First-principles data

Formula	Space group	System	Theory	Remark	Result
Cu2InAlO4	P-3m1	-	HSE06 hybrid DFT	-	computed Eg^dir 3.167 eV
Al2Ga4P3Sb3	#6	-	PET-OMat-S (machine-learned potential)	without LO-TO splitting	top zone-centre optical mode 390 1/cm
Al4AsP2Sb	#25	at 1.5 GPa	GLLB-SC	-	hole effective mass (harmonic mean over directions) 0.388 m₀
IrRuSi4	#123	-1% biaxial strain in the (110) plane	GGA-PBE	-	computed bandgap 0.00 eV
FeLi2S4V	#12	-	SevenNet-0 (machine-learned potential)	-	min. optical phonon freq. at Γ (imag. as negative) -99.83 1/cm
La2Se3	#166	-	PET-OMat-S+D3(BJ) (machine-learned potential)	-	GH 13.16 GPa; VRH Young's modulus 34.66 GPa; C11 66.81 GPa; C12 25.64 GPa; C13 21.71 GPa; C33 32.56 GPa
Mo2PtRh	#25	-1.6% biaxial strain in the (100) plane	RPBE	-	computed bandgap 0.00 eV
TaIrTe4	Pmn21	+2% biaxial strain in the (001) plane	PBE+D3(BJ)	-	cell volume per atom 25.7 Å3/atom
CsCl-type RuSc	-	-3.6% uniaxial strain along [001]	GGA-PBE	without LO-TO splitting	top zone-centre optical mode 217 1/cm
BrCs3I2	#123	+1.5% biaxial strain in the (001) plane	GW (G0W0@PBE)	-	computed Eg^dir 6.038 eV
AlGa2O6Sc	#146	-	GGA-PBE	-	static dielectric constant κ 16.5
MnFe3Ni4	I4/mmm	-	GGA-PBE	-	D(E) averaged from about 0.2 eV below to about 0.2 eV above EF 0.924 states/eV per atom; spin polarisation in the vicinity of the Fermi level -30.41 %; maximum site-projected spin moment 3.008 μ_B